Calculated properties

free-standing HfO2 slab (parent phase: polar orthorhombic Pca21, orientation: (111), cation layers: 5), polar axis c, 1×2 cell, with 1 × (O²⁻ added on the positive face and O²⁻ taken off on the negative face) per 90 Å² cell / one-shot HSE06 on r²SCAN+rVV10 orbitals and geometries (remark: not checked against measurements) / surface energy γ (mean of both faces) 1.31 J/m^2 / total energy relative to the bulk m-phase (P21/c) 439.9 meV per cation / bulk energy of the parent phase with respect to monoclinic P21/c bulk 71.9 meV per cation / energy change relative to the bare film per pair of surface charges added (negative = favorable) -0.493 eV / ionisation potential shift relative to the clean slab (measured from the bulk valence band maximum, averaged over the two faces) -0.08 eV